Calculated properties

Calculations on the gallium titanium tin chloride GaTiSnCl₆ (C2) with r²SCAN+U+rVV10 yield a hole effective mass mh* at 21° to the [101] axis of 1.6 mₑ, a hole effective mass along the b axis of 2.0 mₑ and a hole effective mass mh* at 10° to the [101̄] axis of 3.8 mₑ.
Calculations on TiBr₂F (Immm) with r²SCAN+U+rVV10 yield a Ti 3d PDOS per atom integrated over occupied states of 2.2, a barycentre of the filled part of the Ti 3d band referenced to the valence band edge Ev of -2.33 eV, a Br 4p PDOS per atom integrated over occupied states of 5.4, a barycentre of the filled part of the Br 4p band referenced to the valence band edge Ev of -2.42 eV, a F 2p PDOS per atom integrated over occupied states of 5.6 and a barycentre of the filled part of the F 2p band referenced to the valence band edge Ev of -6.25 eV.
With r²SCAN, we obtain for the Mg-Ti-Pt compound MgTi₂Pt₃ (Cmmm) a volume of 15.4 A^3/atom.
With r²SCAN+rVV10, we obtain for the radium lead selenide RaPb₃Se₄ (Cmmm) a hole effective mass along the a axis of 0.38 mₑ, a hole effective mass along the b axis of 0.52 mₑ and a hole effective mass along the c axis of 0.65 mₑ.